trigonal N$_{2}$Sn$_{2}$Ti$_{3}$V (P3m1) by DFT-PBEsol -> resistivity at 300 K 21.1 μΩ cm
hexagonal AsCaH$_{2}$Ni (P6$_{3}$/mmc) by DFT (r2SCAN) -> resistivity at 300 K 14.1 μΩ cm
cubic LiPd$_{2}$Sb (Fm$\bar{3}$m) by DFT (r2SCAN) -> resistivity at 300 K 18.1 μΩ cm
cubic CaH$_{6}$RhSr (F$\bar{4}$3m) by DFT (r2SCAN) -> resistivity at 300 K 17.4 μΩ cm